DFT results

We ran DFT (r2SCAN) on Zn4AsNCl2 in I-4, No. 82 and found that its calculated band gap is 1.72 eV.